compound & symmetry & case & theory & remark & energy of substitution [eV] \\
\hline
In6Al2N7As & Cm & Ge substituting for In (site 5 of 6), 1 in 12 & DFT (LDA) & doubtful: it includes the strain energy of another functional's geometry & 0.31 \\
hexagonal MoNbS$_{4}$ & P$\bar{6}$m2 & Ta-on-Mo substitution, 1 in every 4 substituted & optB88-vdW & doubtful: it includes the strain energy of another functional's geometry & -0.92 \\
monoclinic HfSi$_{5}$C$_{6}$ & Pm & B-on-C substitution (site 2 of 6), 1 in every 12 substituted & DFT-PBE & - & 1.73 \\
tetragonal Ta$_{2}$AgSb$_{3}$ & P$\bar{4}$m2 & Mg-on-Ag substitution, 1 in every 4 substituted & SevenNet-l3i5 (machine-learned potential) & - & -0.50 \\
trigonal Sr$_{2}$H$_{3}$I & P$\bar{3}$m1 & Se-on-I substitution, 1 in every 4 substituted & MACE-MPA-0 (machine-learned potential) & - & -0.08 \\
tetragonal TiLiO$_{2}$ & P4/mmm & N-on-O substitution (next to 4 Li and 2 Ti), 1 in every 16 substituted & DFT-PBEsol & doubtful: it includes the strain energy of another functional's geometry & 2.81 \\
tetragonal Al$_{5}$Ta$_{3}$ & P4/mmm & In-on-Al substitution (next to 8 Al and 4 Ta), 1 in every 20 substituted & r²SCAN+rVV10 & doubtful: it includes the strain energy of another functional's geometry & 0.88 \\
Laves phase Bi$_{2}$K & - & Ag-on-Bi substitution, 1 in every 16 substituted & PET-OMAD-S (machine-learned potential) & - & 0.53 \\
ZnIn2S4 & P63mc & Ga substituting for Zn, 1 in 6 & r²SCAN+D3(BJ) & - & 0.18 \\
EuCd2As2 & P-3m1 & Y substituting for Eu, 1 in 6 & DFT-PBEsol & - & 0.73 \\
trigonal Zr$_{2}$SSe$_{2}$Te & P3m1 & Ta-on-Zr substitution (6-fold site), 1 in every 8 substituted & DFT-PBE & doubtful: it includes the strain energy of another functional's geometry & 1.62 \\
rhombohedral Sn$_{2}$SSe & R$\bar{3}$m & Br-on-Se substitution, 1 in every 7 substituted & DFT-PBE & doubtful & 0.05 \\
trigonal Zn$_{2}$SrP$_{2}$ & P$\bar{3}$m1 & Si-on-P substitution, 1 in every 12 substituted & DFT-PBEsol & - & 1.85 \\
TiPtSi2 & Pm & Ag substituting for Pt (site 2 of 4), 1 in 8 & DFT-PBEsol & - & 1.73 \\
beta-silicon nitride & P6$_{3}$/m & O-on-N substitution (site 1 of 2), 1 in every 16 substituted & DFT-PBE & - & 1.03 \\
GaAlBi2 & P1 & Sb substituting for Bi (site 6 of 6), 1 in 12 & PBE+D3 & doubtful: it includes the strain energy of another functional's geometry & -0.42 \\